amorphous InGaZnO4 (cooled at 270 K/ps), O atom (neighbours In at 2.09 Å (which has 3 O), In at 2.20 Å (5 O), In at 2.30 Å (6 O); 3.23 Å from the defect) at an O vacancy (charge 0; the missing O was bonded to 3 In and 1 Ga; nearest metals In at 1.5 Å, In at 2.1 Å, In at 2.4 Å, Ga at 2.8 Å and In at 3.7 Å) / r²SCAN ΔSCF (remark: not checked against measurements; a learned potential made the glass) / core-level O 1s binding-energy shift (relative to its element's mean in the defect-free film): -0.85 eV
amorphous In-Ga-Zn oxide (In:Ga:Zn = 1:2:1), O atom (neighbours Ga at 1.83 Å (which has 4 O), Ga at 1.85 Å (4 O), Zn at 1.99 Å (4 O); 3.11 Å from the defect) at an O vacancy (charge +2; the missing O was bonded to 3 Ga; nearest metals Ga at 2.5 Å, Ga at 2.6 Å, Ga at 2.8 Å, Zn at 3.5 Å and Ga at 3.6 Å) / HSE06 ΔSCF on r²SCAN geometries (remark: not checked against measurements; a learned potential made the glass; includes a lasting rearrangement of the glass; without the cell's charged background, about 0.2 eV higher per unit of positive charge) / core-level O 1s binding-energy shift (relative to its element's mean in the defect-free film): 0.44 eV
amorphous InZnO_x (In/Zn = 1/1), O atom (of a hydroxyl; neighbours In at 2.16 Å (which has 6 O), In at 2.18 Å (5 O); H at 0.986 Å; 0.99 Å from the defect) at interstitial H (charge -1; as a hydroxyl; nearest metals In at 2.6 Å, In at 2.6 Å, Zn at 2.7 Å, In at 2.7 Å and In at 2.9 Å) / HSE06 ΔSCF on r²SCAN geometries (remark: a learned potential made the glass; it may ionize in a larger cell; metals trap two of the electrons, and in HSE06 such forms are almost never as stable as charge +1; without the cell's charged background, about 0.2 eV higher per unit of positive charge) / core-level O 1s binding-energy shift (relative to its element's mean in the defect-free film): 0.80 eV
α-quartz silicon(IV) oxide, hafnium–hydrogen complex (Hf_Si–H_i), charge +1, atom: O with 1 H at 1.00 Å, 1 Si at 1.71 Å and 1 Hf at 2.09 Å, 1.0 Å from the defect / PBEsol ΔSCF on r²SCAN geometries (remark: such values missed their lab check) / core-level O 1s binding-energy shift (relative to the perfect crystal): 2.93 eV